DFT results

| Crystal | Symmetry | Functional | Total magnetic moment per atom [μB per atom] |
|---|---|---|---|
| TaMnRuGa | F-43m | r2SCAN | 0.24 |